Computed values

[r²SCAN] Y2ZnIn (Fm-3m, cubic): average DOS within approximately ±0.2 eV of the Fermi level = 0.632 states/eV per atom, mean carrier speed at the Fermi energy = 3.806 10⁵ m/s, energy per atom referenced to the P4/mmm structure = 13.81 meV atom⁻¹
[SOGGA11] Ag2O (R-3m), +3.6% biaxial strain in the (0001) plane, other dimensions held: average DOS within approximately ±0.2 eV of the Fermi level = 0.723 states/eV per atom, strain energy per atom = 11.54 meV atom⁻¹, half-trace of the in-plane stress tensor (compression negative) = 4.013 GPa